Crystal & Case & Functional & Remark & Bader charge of Ru (ground state) [e] & Bader charge of Ru (with the core hole, counting its charge) [e] & Range of the initial-state Ru 3d5/2 shifts over the like atoms (highest less lowest) [eV] \\
\hline
O(2×2)/Ru(0001) surface with hcp-site O at 1/4 ML coverage & surface Ru atom (bonded to O and 9 Ru, and to Br of the adsorbate; 1.1 Å below the adsorbate-free surface's top heavy atom; one of 5 alike) beside reacted Br2 (split into 2 × Br (on Ru)), θ = 0.99 nm⁻² & r²SCAN on r²SCAN+rVV10 geometries & other products may be lower & 0.30 & -0.02 & 0.08 \\